WAlO4 (Cmmm) by vdW-DF-cx -> DOS near EF (about ±0.2 eV) 0.218 states/eV per atom
Cr5Ge3C (P6_3/mcm), under uniaxial strain of -1.2% in the [0001] direction by DFT (PBEsol) -> calculated bandgap 0.0 eV
TaRuCuPt (Pmmm) by SevenNet-0 (machine-learned potential) (remark: doubtful: it relaxed to a cell whose proportions differ from the given one's by over 8%) -> cell volume per atom 15 Å³/atom
ZrIrGa5 (P4/mmm) by DFT (r2SCAN) -> cell volume per atom 17 Å³/atom
Ta5WCo4 (P4/mmm) by EAM (force field) -> cell volume per atom 15 Å³/atom
silver metagermanate (Cc) by DFT (r2SCAN) -> cell volume per atom 15 Å³/atom
BaSr3Zr4O12 (P-42m), +1% biaxial strain in the (001) plane by DFT (PBEsol) (remark: doubtful) -> directionally averaged hole effective mass (harmonic mean) 3.007 mₑ
Ir3Co (Imm2), spins parallel by DFT (PBEsol) -> calculated bandgap 0.0 eV
H2AlCl5 (P1) by r2SCAN+D3(BJ) -> cell volume per atom 23 Å³/atom
WGeO4 (Pnna), -1% equibiaxial strain in (001) by DFT (PBEsol) (remark: doubtful: the cell may not be fully relaxed) -> electron effective mass 2.25 mₑ
LuAu3As2 (C2/m) by DFT (r2SCAN) (remark: doubtful: it relaxed to a cell whose proportions differ from the given one's by over 8%) -> cell volume per atom 22 Å³/atom
FeCoSn (P3m1) by WC (remark: doubtful: it includes the strain energy of another functional's geometry) -> enthalpy of formation 0.1 eV atom⁻¹
2H-silver gallate (P6_3/mmc) by DFT (r2SCAN) -> lowest q = 0 optical phonon frequency ν_opt (minus sign if imaginary) 53.34 1/cm
Mo2Ru7Co3 (Pm), +6.75% [100]/[010] shear strain by hybrid DFT (HSE06) -> DOS near EF (about ±0.4 eV) 0.568 states/eV per atom, spin polarization near EF -4.64 %, highest spin moment of any atom 2.070 μB
B19 TiPt (Pmma), under uniaxial strain of +1.5% in the [010] direction by DFT (r2SCAN) -> reflectance (589 nm) 48.06 %, n(589 nm) 3.186, k at 589 nm 2.648, n(193 nm) 1.617, k at 193 nm 2.402
CuNiSbS3 (P2_12_12_1), (001) in-plane biaxial strain of +1%, no out-of-plane cell relaxation by hybrid DFT (HSE06) -> calculated minimum direct energy gap 1.473 eV